| Formula | Space group | Case | Theory | Remark | Energy relative to the unstrained cell [meV/atom] |
|---|---|---|---|---|---|
| GeSi3C3Sn | P3m1 | -1.5% biaxial strain in the (0001) plane | DFT (PBEsol) | doubtful | 6.313 |